Simulation summary

Q: What does binary-encounter-Bethe (BEB) theory on Hartree-Fock orbitals with an ωB97M-V threshold give for gaseous Al(SiH3)3 (name: tris(silyl)aluminium) (remark: this method missed its lab check)?
A: The peak total electron-impact ionization cross section is 17.3 Å².